Simulation summary

Bi4SSe5 (C2/m) by DFT (LDA) (remark: without LO-TO splitting) → ω_max(Γ) 196 cm⁻¹
CoNiSi4 (C2/m) by optB88-vdW → density of states within about 0.4 eV of the Fermi energy 0.198 states/eV per atom
Mo₃WO₁₂ (#6), N_O (site 10 of 12), N doping level: 8.33% by rVV10 → total spin magnetic moment of the cell 1 μB, largest atomic spin magnetic moment 0.552 μB
Bi₅SbTe₂Se₇, 2D sheet by PET-OMat-S (machine-learned potential) → E_f -0.31 eV/atom
wolframite indium tantalate (001) surface, film thickness 10.3 Å by DFT-PBEsol → ionization potential (IP) 6.77 eV
W3MoSi8 (Cmmm), (010) surface, 3.9 Å film by DFT (LDA) → density of states within about 0.2 eV of the Fermi energy 1.159 states/eV per atom
tantala (Ta₂O₅) (#65), (010) face, film thickness 19.7 Å by DFT-PBEsol → calculated bandgap 0.94 eV [observed: bulk Ta2O5 (phase not stated): band gap 4.0 eV (approximate)]
Al₄SeS₃ (#156), Cl_Se, site fraction 1/4 by PBE+D3(BJ) → substitutional energy 0.25 eV
trigonal tellurium (0001) surface, film thickness 11.9 Å by SCAN → ionization potential (IP) 5.55 eV [observed: Te (P3121): ionisation energy 4.9 eV (sum of gap and electron affinity)]
Li2ZrRh4Bi (R-3m) by PET-OMAD-S (machine-learned potential) → bulk elastic modulus 146 GPa
zinc metasilicate (ZnSiO₃) (#12) by DFT (LDA) → E_f -2.40 eV/atom [observed: ZnSiO3 (phase not stated): formation enthalpy -1260 kJ/mol (298 K)]
Na3PS4 (I-43m), (001) surface, 17.3 Å film by DFT-PBEsol → surface energy γ 0.31 J m-2
Ti₂SiGe₃ (100) surface (#5), film thickness 8.7 Å by DFT (r2SCAN) → E_vac − EF 4.29 eV
TiHfS₆ (#6), 2D sheet, 2 ML by PBE+D3(BJ) → cleaving energy 0.44 J m-2
lutetium fluoride (LuF₃) (#164), (101̄0) face, film thickness 13.4 Å by revPBE → calculated lowest direct band-gap energy E_dir 7.226 eV
MoV₂NbO₆ (#146), Ti_Nb, site fraction 1/4 by DFT-PBEsol (remark: doubtful) → substitutional energy -1.76 eV